formula & case & theory & remark & result \\
\hline
TiNBr2* → TiBr2* + N* on TiN(100) (N/Ti-terminated) & - & optB88-vdW//rev-vdW-DF2 & the same calculation in rev-vdW-DF2 missed its lab check & activation barrier from the adsorbed reactant 2.96 eV \\
Mn at the coincidence interface of Ru(0001) with Ta-terminated WC-type TaN(0001) & one solute atom per 1.01 nm², matched at 16:13 surface cells, rotated by 13.9°, TaN strained by 2.2% and 2.2% & r²SCAN & this method missed its lab check; an idealized interface, with no sites tried inside the TaN; the host has moments that may be an artifact; the conductor would break within itself first & Rice-Wang change in the work of separation per solute atom (negative if embrittling) (solute on the Ru fracture surface) -0.59 eV; change in the work of separation per area (solute on the Ru fracture surface) -0.09 J/m² \\
clean NiAl(110) surface & Mg atom (bonded to 5 C, and to 2 Ni and Al of the surface) of intact adsorbed MgCp2, surface coverage 1.08 nm⁻² & PBEsol ΔSCF on r²SCAN+rVV10 geometries & its lab check passed, but had no case like this; partly dissociated, with a bond stretched by over 18%; its calibration, in a metal, may not carry over & core-level Mg 2p3/2 binding energy (from the Fermi level, calibrated to one measured line) 50.26 eV \\
the reaction CH3CHCHC* → CH2CHCHC* + H* on Co/Si-terminated CoSi(100) & - & harmonic transition-state theory on rev-vdW-DF2 & this method missed its lab check on barriers & log10 of the forward rate constant in s⁻¹ (200 °C) 3.1; log10 of the forward rate constant in s⁻¹ (300 °C) 4.8; log10 of the forward rate constant in s⁻¹ (400 °C) 5.9; log10 of the backward rate constant in s⁻¹ (300 °C, per site at unit coverages) 7.1 \\